Simulation summary

| crystal | symmetry | case | method | remark | result |
|---|---|---|---|---|---|
| cubic rhodium bismuth selenide (RhBiSe) | P2_13 | in the unit cell of RhSbSe | hybrid DFT (HSE06) | - | calculated minimum vertical band gap 1.092 eV |
| ZnTiPt6 | P4/mmm | - | DFT (PBEsol) | without LO-TO splitting | top zone-centre optical mode 247 cm^-1 |